Simulation summary

Within r²SCANh, CoAsO4 in I41md is found to have an E_form of -1.33 eV per atom. Within r²SCAN+rVV10, HfFe3Ag2As4 in P4/nmm is found to have an E_form of -0.21 eV per atom. Sc2Ag3Ge3 in P4/mmm was studied in r2SCAN meta-GGA, where its E_form equals -0.22 eV per atom. Within r²SCAN+rVV10, CsPbAsSe3 in P213 is found to have an E_form of -0.68 eV per atom.